DFT results

With HSE, we obtain for H_i near the a-Al2O3/a-Si3N4 interface (2.4 Å deep in the amorphous Si3N4 measured from interface #2, number of bonds: 1 to N for charge +1 e, 1 to Si for charge -1 e) (remark: one site in one model; a metastable level; not converged with the cell's size; its depth differs with its charge; this method missed its lab check) a (+1/0) charge transition level above the a-Si3N4 VBM of 4.38 eV, a depth of the (+1/0) defect level below the conduction band edge of amorphous Si3N4 of 0.06 eV, a (+1/0) charge transition level above the a-Al2O3 VBM of 6.52 eV and a depth of the (+1/0) defect level below the conduction band edge of amorphous Al2O3 of -1.08 eV.